Crystal & Space group & System & Method & Remark & Result \\
\hline
triclinic RbC2O2 & P-1 & N on the C site, 1 in 12 & DFT-r2SCAN & - & net magnetic moment of the simulation cell (spin only) 1 Bohr magnetons; highest spin moment of any atom 0.251 Bohr magnetons \\
monoclinic Cd2Ge2P3As & C2 & Si on the As site, 1 in 4 & DFT-PBEsol & doubtful: the moment doesn't fit the electron count, so bands are partly filled on this k-mesh & net magnetic moment of the simulation cell (spin only) 0.658 Bohr magnetons; highest spin moment of any atom 0.094 Bohr magnetons \\
ZnN6 & P1 & Ni substituting for Zn, 1 in 4 & DFT-PBEsol & doubtful: it relaxed to a cell whose proportions differ from the given one's by over 8% & net magnetic moment of the simulation cell (spin only) 2 Bohr magnetons; highest spin moment of any atom 1.373 Bohr magnetons \\
perovskite LaZrNO2 & - & neutral N self-interstitial, 40-atom cell & BEEF-vdW & - & net magnetic moment of the simulation cell (spin only) 1 Bohr magnetons; highest spin moment of any atom 0.269 Bohr magnetons \\
cubic SrTiO3 & Pm-3m & Ca substituting for Ti, 1 in 8 & DFT-r2SCAN & - & net magnetic moment of the simulation cell (spin only) 2 Bohr magnetons; highest spin moment of any atom 0.131 Bohr magnetons \\
chalcopyrite ZnSnSb2 & - & Pb on the Zn site, 1 in 10 & DFT-PBEsol & doubtful & net magnetic moment of the simulation cell (spin only) 0.434 Bohr magnetons; highest spin moment of any atom 0.032 Bohr magnetons \\
cubic Cu2O & Pn-3m & Bi on the Cu site, 1 in 16 & DFT-PBEsol & doubtful: the moment doesn't fit the electron count, so bands are partly filled on this k-mesh & net magnetic moment of the simulation cell (spin only) 1.629 Bohr magnetons; highest spin moment of any atom 0.169 Bohr magnetons \\
beta-B3Si & - & vanadium on the Si site (site 1 of 2), 1 in 8 & DFT-r2SCAN & - & net magnetic moment of the simulation cell (spin only) 1 Bohr magnetons; highest spin moment of any atom 0.790 Bohr magnetons \\
orthorhombic K2P3 & Fddd & neutral vacancy on the K sublattice (8-fold site), 40-atom cell & DFT (LDA) & doubtful: the moment doesn't fit the electron count, so bands are partly filled on this k-mesh & net magnetic moment of the simulation cell (spin only) 0.615 Bohr magnetons; highest spin moment of any atom 0.087 Bohr magnetons \\
triclinic Sn4GeSSe9 & P1 & neutral S self-interstitial, 30-atom cell & rVV10 & doubtful & net magnetic moment of the simulation cell (spin only) 0.333 Bohr magnetons; highest spin moment of any atom 0.070 Bohr magnetons \\
rhombohedral Mn2FeTaO6 & R3 & neutral antisite Mn on the Fe sublattice, 40-atom cell & LAK & - & net magnetic moment of the simulation cell (spin only) 21 Bohr magnetons; highest spin moment of any atom 4.477 Bohr magnetons \\
zinc-blende ZnS & F-43m & Co on the Zn site, 12.5% Co & r2SCAN+rVV10 & - & net magnetic moment of the simulation cell (spin only) 3 Bohr magnetons; highest spin moment of any atom 2.422 Bohr magnetons \\
trigonal ZrSnS3Se & P3m1 & La on the Zr site (site 2 of 2), 1 in 6 & r2SCAN+D3(BJ) & doubtful & net magnetic moment of the simulation cell (spin only) 0.375 Bohr magnetons; highest spin moment of any atom 0.073 Bohr magnetons \\
hexagonal CaF2 & P-62m & neutral vacancy on the Ca sublattice (site 2 of 2), 27-atom cell & SOGGA & - & net magnetic moment of the simulation cell (spin only) 2 Bohr magnetons; highest spin moment of any atom 0.219 Bohr magnetons \\
tetragonal Mn2Fe4Pt3Ni3 & P4mm & Cu on the Ni site (site 3 of 3), 16.7% Cu & DFT-PBEsol & doubtful: differences from other cells or methods may come from unequal k-meshes, smearings or other settings & net magnetic moment of the simulation cell (spin only) 41.24 Bohr magnetons; highest spin moment of any atom 3.370 Bohr magnetons \\
monoclinic NbV3O8 & Cm & Fe on the vanadium site (site 2 of 3), 11.1% Fe & HSE12 & - & net magnetic moment of the simulation cell (spin only) 13 Bohr magnetons; highest spin moment of any atom 3.452 Bohr magnetons \\
monoclinic Sb3O4Cl & P2/c & neutral vacancy on the Cl sublattice, 32-atom cell & DFT-PBEsol & - & net magnetic moment of the simulation cell (spin only) 1 Bohr magnetons \\
In2PBi & I-42d & Sn substituting for Bi, 1 in 8 & AK13 & doubtful & net magnetic moment of the simulation cell (spin only) 0.242 Bohr magnetons; highest spin moment of any atom 0.076 Bohr magnetons \\
delafossite CuAlO2 & R-3m & Hg on the Al site, 1 in 7 & DFT-r2SCAN & - & net magnetic moment of the simulation cell (spin only) 1 Bohr magnetons; highest spin moment of any atom 0.131 Bohr magnetons \\
chalcopyrite CuGaTe2 & - & Mn on the Cu site, 1 in 8 & v2-sregTM & - & net magnetic moment of the simulation cell (spin only) 4.066 Bohr magnetons; highest spin moment of any atom 3.956 Bohr magnetons \\
Bi2MoO6 & P42/mnm & Sn substituting for Bi, 25% Sn & mBJ & - & net magnetic moment of the simulation cell (spin only) 1 Bohr magnetons; highest spin moment of any atom 0.790 Bohr magnetons \\
HfZr3S4Se4 & P1 & neutral Se vacancy (site 4 of 4), 24-atom cell & rVV10 & doubtful: it relaxed to a cell whose proportions differ from the given one's by over 8% & net magnetic moment of the simulation cell (spin only) 1.003 Bohr magnetons; highest spin moment of any atom 0.121 Bohr magnetons \\
hexagonal NaICl2 & P6_3/mmc & Se on the I site, 1 in 8 & DFT-PBEsol & - & net magnetic moment of the simulation cell (spin only) 1 Bohr magnetons; highest spin moment of any atom 0.504 Bohr magnetons \\
wolframite-type InNbO4 & - & Lu on the Nb site, 25% Lu & MS0 & - & net magnetic moment of the simulation cell (spin only) 2 Bohr magnetons; highest spin moment of any atom 0.613 Bohr magnetons \\
trigonal ordered HfS1.25Se0.75 & P3m1 & Sc on the Hf site (site 2 of 4), 1 in 12 & OFR2 & doubtful & net magnetic moment of the simulation cell (spin only) 0.099 Bohr magnetons; highest spin moment of any atom 0.014 Bohr magnetons \\
pyrochlore Ca2Nb2O7 & - & K on the Ca site, 1 in 8 & DFT-r2SCAN & - & net magnetic moment of the simulation cell (spin only) 1 Bohr magnetons; highest spin moment of any atom 0.447 Bohr magnetons \\
trigonal Ba2CaS3 & P-3m1 & Na on the Ba site, 1 in 8 & DFT-r2SCAN & doubtful: the moment doesn't fit the electron count, so bands are partly filled on this k-mesh & net magnetic moment of the simulation cell (spin only) 0.664 Bohr magnetons; highest spin moment of any atom 0.048 Bohr magnetons \\
ZrTeS4 & - & Nb on the Te site in a sheet, 1 in 6 & HSEsol & - & net magnetic moment of the simulation cell (spin only) 1 Bohr magnetons; highest spin moment of any atom 0.651 Bohr magnetons \\
orthorhombic NiSeO4 & Cmcm & Te on the Se site, 1 in 6 & SCAN+rVV10 & - & net magnetic moment of the simulation cell (spin only) 12 Bohr magnetons; highest spin moment of any atom 1.708 Bohr magnetons \\
MgSiO3 ilmenite & - & Ir on the Si site, 1 in 14 & r2SCAN+D3(BJ) & - & net magnetic moment of the simulation cell (spin only) 1 Bohr magnetons; highest spin moment of any atom 0.534 Bohr magnetons \\
monoclinic Na4MgSi2Se6 & C2 & neutral antisite Mg on the Na sublattice (site 3 of 4), 26-atom cell & TPSS & - & net magnetic moment of the simulation cell (spin only) 0.960 Bohr magnetons; highest spin moment of any atom 0.084 Bohr magnetons \\
L12-ordered CoPt3 & - & Ti on the Pt site, 1 in 24 & DFT-HSE06 & doubtful & net magnetic moment of the simulation cell (spin only) 23.38 Bohr magnetons \\